Computed values

Crystal, System, Method, Remark, Oxygen K-edge XAS onset (0.25 Mb cross-section threshold) [eV], Intensity-weighted mean energy of the O K-edge absorption (528–548 eV) [eV], Position of the 1st of 2 absorption peaks at the O K edge [eV], Energy of the 2nd of 2 maxima in the oxygen K-edge X-ray absorption spectrum [eV]
low-density amorphous InGaZnO4 (5.24 g/cm³), "O atom (neighbours Zn at 2.03 Å (which has 4 O), Ga at 2.13 Å (5 O), In at 2.23 Å (6 O), In at 2.29 Å (6 O)), undefected host, quenched structure no. 5, broadening width 1 eV, energies corrected to reproduce the experimental peak in ZnO", r²SCAN with a full core hole, such values missed their lab check; a learned potential made the glass, 531.59, 538.01, 534.0, 537.6